amorphous InGaZnO4 of low density (4.75 g/cm³), Zn atom (neighbours O at 1.86, 1.89 and 1.90 Å; nearest metal Ga at 2.96 Å), defect-free, quenched sample 2
functional: r2SCAN ΔSCF
remark: not checked against measurements; a learned potential made the glass
core-level Zn 2p binding-energy shift (relative to its element's mean in the defect-free film): 0.75 eV

SiMe4 adsorbed on α-quartz SiO2(0001) with 9.7 geminal silanols per nm², undissociated, 0.70 molecules/nm²
functional: ωB97M-V//r2SCAN+rVV10
remark: the same calculation in r2SCAN+rVV10 missed its lab check
adsorption energy (negative if bound): -0.37 eV

bare Ru(0001), reaction HfCl4 → HfCl3* + Cl* at a full inhibitor layer of bis(dimethylamino)dimethylsilane (bound by SiMe2(NMe2)2 → SiC6H17N2* + ½ H2; 1.9 per nm²), 1.57 nm² cell, gas at 10 Pa
functional: transition-state theory on rev-vdW-DF2//r2SCAN+rVV10
remark: not checked against measurements; an unconfirmed saddle; the inhibitors move aside, over an unknown barrier; the product can fall back, so it assumes a further step that takes 1 s; with estimated vibrations
log10 of the net rate per site in s⁻¹, ignoring competing reactions (150 °C): -1.1
log10 of the net rate per site in s⁻¹, ignoring competing reactions (250 °C): -3.4
log10 of the net rate per site in s⁻¹, ignoring competing reactions (350 °C): -4.9

freestanding HfO₂ membrane with (001) faces and 6 cation layers, derived from the polar oIII polymorph (Pca2_1), polar axis [001], 1 NH₃ added to each side of the 26 Å² surface cell, positive and negative refer to the as-cut polarization
functional: PBEsol on r2SCAN+rVV10 geometries
remark: not checked against measurements; the film left that phase as it relaxed, and what it became depends on the search; rough, as the bare film leaves this phase
energy change from the bare film (per NH3 taken up, negative if favorable): -1.107 eV

diamond cubic elemental silicon (Fd-3m, no. 227), C–H defect pair (C_Si–Hᵢ), charge +1, C3v symmetry, atom: the defect's H, with 1 C as neighbours
functional: r²SCAN
on-site force constant (stiffest axis, with all other atoms held): 24.2 eV/Å²
on-site force constant (middle axis, with all other atoms held): 2.57 eV/Å²
on-site force constant (softest axis, with all other atoms held): 2.56 eV/Å²
harmonic zero-point energy with H less that with D: 74 meV